Calculated properties

## Zn monomer on bare TiN(100)
RPBE results
remark: the same calculation in r2SCAN+rVV10 missed its lab check on barriers; the program warned about an electronic state
hopping diffusion barrier E_hop along the lowest-barrier direction: 0.018 eV

## Fe/Mo(110) (single adatom)
PBEsol results
remark: the same calculation in r2SCAN+rVV10 missed its lab check on barriers
hopping diffusion barrier E_hop along the lowest-barrier direction: 0.462 eV

## single Au adatom on Au(111) under 1.5% biaxial compressive strain
PBEsol results
remark: not checked against measurements
hopping diffusion barrier E_hop along the lowest-barrier direction: 0.117 eV

## one Ru atom adsorbed on two Co monolayers grown pseudomorphically on Cu(111)
RPBE results
remark: not checked against measurements; the added element's arrangement is assumed
hopping diffusion barrier E_hop along the lowest-barrier direction: 0.072 eV

## a single Co adatom on Ru(0001) under 3% of biaxial compression
r2SCAN+rVV10 results
remark: not checked against measurements
hopping diffusion barrier E_hop along the lowest-barrier direction: 0.149 eV

## F/Ni(111) (single adatom)
r2SCAN+rVV10 results
remark: this method missed its lab check on barriers
hopping diffusion barrier E_hop along the lowest-barrier direction: 0.212 eV

## lone Al adatom on the bare (010) face of NiSi (space group No. 62 in the Pnma setting, b shortest)
RPBE results
remark: the same calculation in r2SCAN+rVV10 missed its lab check on barriers; the thin slab distorts; the surface is metastable, as it has a lower form
hopping diffusion barrier E_hop along the lowest-barrier direction: 0.823 eV

## single adatom of Ru on Ta(110) with one quarter of its top-layer sites taken by Ag
PBEsol results
remark: not checked against measurements; the added element's arrangement is assumed
hopping diffusion barrier E_hop along the lowest-barrier direction: 1.492 eV
E_a (exchange mechanism, adatom with surface atom): 1.659 eV